Computed values

We ran r2SCAN+U on TlUO3 (Pm-3m) and found that its splitting between the top valence band and the next same-spin band is 0.88 eV. When hexagonal Fe$_2$Cs$_3$Br$_9$ (P6$_3$/mmc) is calculated with r2SCAN+U+rVV10, the splitting between the top valence band and the next same-spin band is 0.00 eV. We ran r²SCAN on CsAg3F6 (P1) and found that its splitting between the top valence band and the next same-spin band is 0.24 eV. When monoclinic Ba$_2$CmWO$_6$ (C2/m) is calculated with r2SCAN+U, the splitting between the top valence band and the next same-spin band is 1.41 eV.